First-principles data

formula & case & functional & remark & transition-state energy relative to the separately adsorbed reactants [eV] \\
\hline
HF* + O* → OH* + F* on Ir(211) & - & r²SCAN+rVV10//rev-vdW-DF2 & the same calculation in rev-vdW-DF2 missed its lab check & 0.01 \\
surface reaction NH3(ads) + F(ads) → NH2(ads) + HF(ads) on Al/Co-terminated CoAl(110) & - & rev-vdW-DF2 & this method missed its lab check; a lower minimum lies just before the saddle & 1.09 \\
reaction MoO(OH)Cl2* + H* → MoOCl2* + H2O* on the Mo(110) surface & - & r²SCAN+rVV10//rev-vdW-DF2 & the same calculation in rev-vdW-DF2 missed its lab check; the saddle is only one stage's, and another may be higher; DFT didn't follow the whole path; further bonds break past the saddle & 1.61 \\
reaction TiCl4* + SiH3* → TiCl3* + SiH3Cl* on Si-terminated C49-TiSi2(021) (axes a < c < b) & - & optB88-vdW//rev-vdW-DF2 & the same calculation in rev-vdW-DF2 missed its lab check; a lower minimum lies just before the saddle; DFT didn't follow the whole path & 0.86 \\
reaction Rh(Cp)* + H* → Rh* + CpH* on Rh(211) & - & rev-vdW-DF2 & this method missed its lab check; only an estimate, as no saddle converged & 0.86 \\
reaction CuCl* + Zn* → ZnCl* + Cu* on Cu(111) & - & r²SCAN+rVV10//rev-vdW-DF2 & the same calculation in rev-vdW-DF2 missed its lab check; the saddle is only one stage's, and another may be higher; a lower minimum lies just before the saddle; DFT didn't follow the whole path; the top lies below the separated reactants or products & -0.07 \\
reaction Ru(cymene)(chd)* + O* → Ru(cymene)* + cyclo[CH(O)CH2CH2CHCHCH]* on Ru(0001) & chd: 1,3-cyclohexadiene, cymene: p-cymene & optB88-vdW//rev-vdW-DF2 & the same calculation in rev-vdW-DF2 missed its lab check; the path may rise further; the barrier may be too low, as DFT didn't follow the whole path; only an estimate, as no saddle converged & 2.61 \\
the reaction Ti(N(CH3)2)2Cl* + AlH3Cl* → TiH(N(CH3)2)2Cl* + AlH2Cl* on Al-terminated γ-TiAl(110) & - & r²SCAN+rVV10//rev-vdW-DF2 & the same calculation in rev-vdW-DF2 missed its lab check; a bond is so stretched that an adsorbate may be little more than its pieces; the slab's lower magnetic state isn't used & 0.36 \\
TiI4* + AlCl2* → AlCl2I* + TiI3* on Al3Ti(110) (Al termination) & - & optB88-vdW//rev-vdW-DF2 & the same calculation in rev-vdW-DF2 missed its lab check & 0.22 \\
elementary step *IrCl(CO)3 + *Al → *Ir(CO)3 + *AlCl on the Al–Ir-terminated (110) surface of IrAl & - & r²SCAN+rVV10//rev-vdW-DF2 & the same calculation in rev-vdW-DF2 missed its lab check; only an estimate, as no saddle converged & 0.14 \\
surface reaction NH3* + F* → NH2* + HF* on the Al-terminated RuAl(100) surface & - & rev-vdW-DF2 & this method missed its lab check; a lower minimum lies just before the saddle & 1.73 \\
WOF4 + SiCl3 → WOF3 + SiCl3F reaction with all species adsorbed on the Si-terminated (112) surface of the tetragonal phase of WSi2 & - & rev-vdW-DF2 & this method missed its lab check; further bonds break past the saddle & 0.81 \\
SiN(CH3)2(ads) + H(ads) → HN(CH3)2(ads) + Si(ads) on Si-terminated tetragonal MoSi2(112) & - & rev-vdW-DF2 & this method missed its lab check; the saddle is only one stage's, and another may be higher; DFT didn't follow the whole path & 1.09 \\
reaction Ni(acac)* + H* → Ni* + Hacac* on Al/Ni-terminated NiAl(110) & Hacac: acetylacetone (enol), acac: acetylacetonate & RPBE//rev-vdW-DF2 & the saddle is only one stage's, and another may be higher; DFT didn't follow the whole path; the top lies below the separated reactants or products & 1.86 \\
surface reaction Rh(CH2CHCH2)2(ads) + H(ads) → Rh(CH2CHCH2)(ads) + CH3CHCH2(ads) on Al/Rh-terminated RhAl(110) & - & rev-vdW-DF2 & this method missed its lab check & 0.84 \\
the reaction Si3H8* + Cl* → SiH3SiH2SiH2* + HCl* on Ru/Si-terminated CsCl-type RuSi(110) & - & r²SCAN+rVV10//rev-vdW-DF2 & the same calculation in rev-vdW-DF2 missed its lab check; an adsorbate has partly split & 1.08 \\
reaction Co(Cp)* + H* → Co* + CpH* on Co/Si-terminated CoSi(100) & - & optB88-vdW//rev-vdW-DF2 & the same calculation in rev-vdW-DF2 missed its lab check; the saddle is only one stage's, and another may be higher; DFT didn't follow the whole path & 3.05 \\
the reaction Mo(NH2)I2* + H* → Mo(NH2)I* + HI* on Mo/N-terminated β-Mo2N(001) & - & rev-vdW-DF2 & this method missed its lab check; the program warned about an electronic state; the barrier may be far too high, as the path may not begin at the reactant's lowest pose; probably too high; only an estimate, as no saddle converged & 2.39 \\
reaction Ni(acac)* + H* → Ni* + Hacac* on Ni/Si-terminated NiSi(111) & Hacac: acetylacetone (enol), acac: acetylacetonate & r²SCAN+rVV10//rev-vdW-DF2 & the same calculation in rev-vdW-DF2 missed its lab check; the barrier may be far too high, as the path may not begin at the reactant's lowest pose & 1.85 \\